First-principles data

Crystal  Space group  System  Method  Remark  Result
BaO4Sn2Sr  Pmm2  -  HSE  -  ρ 4.728 g/cm^3; avg. NN distance rNN 2.127 angstrom; cell parameter a 3.879 angstrom; unit cell dimension b 6.266 angstrom; c 7.607 angstrom; mean interatomic distance between strontium and its 6 nearest neighbouring atoms 2.601 angstrom
Hg3Se2Te4Zn3  Pmm2  neutral Zn_Hg (site 2 of 3), supercell of 24 atoms  B3LYP  -  calculated largest spacing between adjacent energy levels near the Fermi level 0.987 eV; calculated E_gap (HOMO-LUMO) 0.987 eV
Cd3S2Te  P6_3mc  neutral V_S (site 2 of 2), supercell of 48 atoms  HSE  -  calculated largest spacing between adjacent energy levels near the Fermi level 0.959 eV; calculated E_gap (HOMO-LUMO) 0.959 eV
D022 VAl3  I4/mmm  Ag substituting for Al (site 1 of 2), 1 in 27  r²SCAN  -  substitution energy 1.4 eV
Hf2TiS5Se  -  Sb substituting for Hf (next to 6 S) in a sheet, 25% Sb  LAK  doubtful  net spin magnetic moment per cell 0.333 μ_B; largest atomic spin magnetic moment 0.060 μ_B
GeHf2  I4/mcm  (1 0 1) face, 6.1 Å thin film  HSE  -  workfunction 3.4 eV
La3Te4  I-43d  neutral He interstitial, 28-atom cell  r²SCAN  -  DOS near EF (about ±0.4 eV) 0.758 states/eV per atom
Ba3Cu2O5  -  (010) film, about 8 Å thick (on the ordered crystal's own axes), with Ca for the outermost Ba  r²SCAN  -  ionisation energy 3.5 eV
K2PtSb2  Cmcm  -  r²SCAN+D3(BJ)-ATM  doubtful  average electron effective mass 0.16 m0
Ba3Ca  P-6m2  (11-20) surface, 8.4 Å film  WC  -  calculated Eg 0.0 eV
AlIr4  I4/m  (0 0 1) face, 9.6 Å thin film  HSE  -  workfunction 5.3 eV
Cu3Ti4  P6/mmm  -  r²SCAN+SOC  -  DOS near EF (about ±0.4 eV) 1.198 states/eV per atom
SSe3Te2Y4  C2  -  HSE  -  E_f -2.0 eV per atom
Hf5Ru4V  P4/mmm  (1 0 1) face, 12.6 Å thin film  r²SCAN  not the ground state; doubtful  specific surface energy 2.8 J/m2
TaNb2Al  P4/mmm  (110) surface, 7.2 Å film  r²SCAN+SOC  -  workfunction 4.8 eV
GaGe4Rh3Y2  P-4m2  Pb_Ga, 1 of 4 replaced  GGA-PBEsol  -  DOS near EF (about ±0.4 eV) 0.466 states/eV per atom